freestanding (101)-oriented rutile GeO2 (P42/mnm) film 6 cation layers thick, nothing adsorbed on either face
functional: LDA on r²SCAN+rVV10 geometries
remark: not checked against measurements
specific surface energy (mean of both faces): 1.94 J/m^2
relative energy with respect to the bulk rutile phase (P42/mnm): 468.4 meV per cation
absolute vacuum-level difference between the two surfaces: 0.01 eV

a free-standing (111) film of 5 cation layers cut from polar orthorhombic (Pca21) HfO2, polar axis c, with 1 × (O replaced by N on the positive face and H⁺ added on the negative face) per 45 Å² cell
functional: LDA on r²SCAN+rVV10 geometries
remark: not checked against measurements
specific surface energy (mean of both faces, relative to the crystal and free NH3 and H2O at 0 K): 1.75 J/m^2
relative energy ΔE with the bulk m-phase (P21/c) and isolated NH3 and H2O at 0 K as reference states: 537.9 meV per cation
E_rel of the parent crystal (reference: bulk monoclinic P21/c): 48.6 meV per cation
E(modified film + released H2O) − E(bare film + consumed NH3), per pair of charges added to the faces: 0.429 eV

unsupported 8-cation-layer (101) slab cleaved from ferroelectric o-ZrO2 (Pca21), ε_biaxial = -3%, 1 OH⁻(ads) on P+ and 1 H⁺(ads) on P− per cell of area 35 Å², polar axis ∥ [001]
functional: PBEsol on r²SCAN+rVV10 geometries
remark: not checked against measurements
specific surface energy (mean of both faces, relative to the equally strained crystal and free H2O at 0 K): 1.03 J/m^2
energy relative to the bulk monoclinic (P21/c) phase without strain and free H2O at 0 K: 393.7 meV per cation
relative energy of the identically strained bulk counterpart (unstrained monoclinic P21/c bulk taken as zero): 113.3 meV per cation

isolated slab with 6 metal-atom layers built from bulk P21/c Hf0.5Zr0.5O2 in the (001) orientation, ordering: alternating Hf/Zr planes, surface substitution: O → 2 F, substitutions per face per cell: 2, cell area: 27 Å²
functional: PBEsol on r²SCAN+rVV10 geometries
remark: not checked against measurements
specific surface energy (mean of both faces, relative to the crystal and free HF and H2O at 0 K): -0.91 J/m^2
relative energy ΔE with the bulk m-phase (P21/c) and isolated HF and H2O at 0 K as reference states: -251.1 meV per cation
E_rel of the parent crystal (reference: bulk monoclinic P21/c): 0.1 meV per cation
reaction energy relative to the bare film per O replaced by 2 F, consuming HF and releasing H2O (negative if favorable): -2.098 eV
absolute vacuum-level difference between the two surfaces: 0.01 eV